Computed values

Ag2CdSnTe3Se in Cm by PET-OMat-S+D3(BJ) (machine-learned potential) -> GH 10.87 GPa, isotropic Young's modulus in the Voigt–Reuss–Hill (VRH) scheme 29.95 GPa, highest Γ-point phonon frequency of the simulation cell 205.3 cm^-1, Poisson's ratio from the Hill-averaged bulk and shear moduli 0.378, polycrystalline P-wave velocity 3.054 km/s, polycrystalline transverse sound velocity 1.352 km/s
As2Te5 in C2/m, neutral As-on-Te antisite (2-fold site), 35-atom cell by MS-B86bl -> density of states within about 0.4 eV of the Fermi energy 0.253 states/eV per atom
(110) CoPtNi3Al3 surface in P4mm, 6.0 Å film by GGA-PBEsol -> WF 4.97 eV
CdZn2SeTe2 in C222, neutral selenium vacancy, 24-atom cell, from the pure elements by optB88-vdW (remark: doubtful: it includes the strain energy of another functional's geometry) -> defect formation enthalpy ΔHf 3.08 eV
Nb2VWC3 in R3m, (11-20) surface, 4.6 Å film by r²SCAN -> WF 3.83 eV
Sn3Ge4S3Te4 in Cm, neutral sulfur-on-tellurium antisite defect (site 3 of 4), 42-atom cell by r²SCAN -> calculated largest gap near EF 0.516 eV, calculated energy of the lowest unoccupied state relative to the highest occupied state 0.516 eV
Ag2InGaTe4 in I-42m by GGA-PBEsol -> minimum optical phonon frequency ω_min at the Γ point (imaginary modes negative) 33.25 cm^-1
NbCu2Zn3 in P4/mmm, tin substituting for zinc (14-fold site), 1 in 12 by optPBE-vdW -> density of states within about 0.4 eV of the Fermi energy 0.344 states/eV per atom
(100) Mn2AlSi surface in I4/mmm, 7.5 Å film by AM05 -> net magnetic moment μ 1.31 μB/atom
ZrTiSi2Te2 in P4mm by HSE (remark: doubtful: it relaxed to a cell whose proportions differ from the given one's by over 8%) -> calculated electronic band gap 0.00 eV
Sr2Ag2In in C2/c by LDA -> cell volume per atom 26.2 A^3/atom
Hf2TiTe6 in P-31m by r2SCAN+D3(BJ) -> density of states within about 0.4 eV of the Fermi energy 0.377 states/eV per atom, energy of mixing ΔE_mix (reference states: TiTe2 and HfTe2, both in space group P-3m1) 10.34 meV atom⁻¹
InGa3P3Sb in Pm, lead substituting for indium, 1 in 4 by HSE -> calculated largest gap near EF 0.418 eV, calculated energy of the lowest unoccupied state relative to the highest occupied state 0.000 eV
KRhF6, (11-20)-oriented slab, about 8 Å thick, with Br for the outermost F by HSE (remark: doubtful: a missing or small moment may come from starting with too little spin, or none) -> calculated electronic band gap 1.13 eV
CoS in P-3m1, Bi substituting for Co, 1 in 18 by r²SCAN -> density of states within about 0.4 eV of the Fermi energy 0.592 states/eV per atom, DOS spin polarization near EF 13.02 %, largest single-site spin moment (m_max) 2.067 Bohr magnetons
Pb3Hg3SeS5 in Cm by PET-OMAD-S (machine-learned potential) -> compression modulus 36 GPa